With r²SCAN, we obtain for In-doped Si₃Ge (P-4m2, 1.5×10²¹ cm⁻³, 12.5% of Ge sites substituted) (chemically ordered alloy, ordered neutral dopants, lattice constants fixed at pristine r2SCAN values, dopant site symmetry -42m) (remark: not checked against measurements) an average In nearest-neighbor distance of 2.519 Å, a shift of In away from its nominal lattice site of 0.00 Å and a mean bond distance between the atom to be replaced and its first neighbours in the perfect host crystal of 2.396 Å.
Calculations on zinc-blende SiC (3C, F-43m) with 3.7% In substitution on the C sublattice (1.8×10²¹ dopants/cm³) (periodic impurity array (q = 0), undoped r2SCAN latt. params., site sym. -43m) with r²SCAN (remark: not checked against measurements) yield an average In nearest-neighbor distance of 2.264 Å, a shift of In away from its nominal lattice site of 0.00 Å, a net magnetisation per impurity atom of 0.10 Bohr magnetons and a mean bond distance between the atom to be replaced and its first neighbours in the perfect host crystal of 1.887 Å.
Calculations on Si₃Ge in the P-4m2 structure with 1.56% substitution of Ge by In (1.9×10²⁰ cm⁻³) (chemically ordered alloy, ordered neutral dopants, lattice constants fixed at pristine r2SCAN values, dopant site symmetry -42m) with r²SCAN (remark: not checked against measurements) yield an average In nearest-neighbor distance of 2.520 Å, a shift of In away from its nominal lattice site of 0.00 Å and a mean bond distance between the atom to be replaced and its first neighbours in the perfect host crystal of 2.396 Å.
Calculations on zinc-blende SiC (3C, F-43m) with 3.12% In substitution on the Si sublattice (1.5×10²¹ dopants/cm³) (periodic impurity array (q = 0), undoped r2SCAN latt. params., site sym. -43m) with r²SCAN (remark: not checked against measurements) yield an average In nearest-neighbor distance of 2.122 Å, a shift of In away from its nominal lattice site of 0.00 Å, a net magnetisation per impurity atom of 0.10 Bohr magnetons and a mean bond distance between the atom to be replaced and its first neighbours in the perfect host crystal of 1.887 Å.